Calculated properties

compound & symmetry & method & MLFF-relaxed volume [Å³/atom] & formation energy (MLIP relaxation, no DFT) [eV atom⁻¹] & energy above hull after MLIP-only relaxation [meV per atom] \\
\hline
Mn$_{7}$S$_{2}$Cl$_{10}$ & C2/m, No. 12 & a learned potential, which relaxed it where DFT didn't & 22.11 & -1.534 & 48 \\
half-Heusler MnNiAs & - & the learned potential PET-OMATPES, at its own relaxed structure and not DFT's & 14.73 & -0.469 & -74 \\